Calculated properties

When InGa6As7 [R3m, rhombohedral] is calculated with r2SCAN, the calculated energy gap is 0.5 eV. When Li12BiSb3 [Pm-3m, cubic] is calculated with r2SCAN, the formation energy is -0.7 eV atom⁻¹. When ZrScRh10 [C2/m, monoclinic] is calculated with HSEsol, the DOS within ~0.4 eV of E_F is 0.747 states/eV per atom and the enthalpy of mixing ΔH_mix from the Cmmm end members ZrRh5 and ScRh5 is 1.635 meV per atom. We ran PET-MAD-S 1.6 (machine-learned potential) on RbYIn2I6 [R3, rhombohedral] (remark: without LO-TO splitting) and found that its highest phonon wavenumber at q = 0 (without LO–TO splitting) is 148 cm⁻¹. We ran LDA on Bi2ScAlO6 [R3, rhombohedral] and found that its calculated energy gap is 2.9 eV. When LaBi2O4I [P4/mmm] is calculated with HSE06, the calculated smallest valence-to-conduction band gap at the same k-point is 2.461 eV. We ran PBEsol on MgHfCuZn [Imm2, orthorhombic] and found that its calculated energy gap is 0.0 eV. We ran HSE06 on hexagonal InFeO3 [P63/mmc] (at 6 GPa) (remark: not the ground state; without LO-TO splitting) and found that its highest phonon wavenumber at q = 0 (without LO–TO splitting) is 693 cm⁻¹.